{"compound": "monoclinic Hf₄TiVN₄", "space_group": "Cm, No. 8", "method": "r2SCAN", "lattice constant a [Å]": 9.992, "lattice constant b [Å]": 4.598, "lattice constant c [Å]": 6.116, "density [g/cm³]": 11.32, "mean distance to the nearest neighbour [Å]": 2.092, "β of the conventional cell [°]": 114.9}
{"compound": "tetragonal Pb₂TiO₄", "space_group": "I4/mmm, No. 139", "system": "at 3 GPa", "method": "HSE06", "lattice constant a [Å]": 3.871, "lattice constant c [Å]": 12.78, "density [g/cm³]": 9.128, "mean distance to the nearest neighbour [Å]": 2.111, "shortest distance from O to its first shell of neighbours [Å]": 1.935, "longest distance from O to its first shell of neighbours [Å]": 1.976}
{"compound": "orthorhombic Mn₅Ni", "space_group": "Amm2, No. 38", "method": "r2SCAN", "lattice constant a [Å]": 3.937, "lattice constant b [Å]": 2.449, "lattice constant c [Å]": 12.91, "density [g/cm³]": 8.891, "mean distance to the nearest neighbour [Å]": 2.414}
{"compound": "triclinic C₄Cl₄S₃", "space_group": "P1̄, No. 2", "system": "at 1.5 GPa", "method": "r2SCAN+D3(BJ)", "lattice constant a [Å]": 7.237, "lattice constant b [Å]": 7.636, "lattice constant c [Å]": 8.469, "density [g/cm³]": 2.296, "mean distance to the nearest neighbour [Å]": 1.654, "shortest distance from Cl to its first shell of neighbours [Å]": 1.687}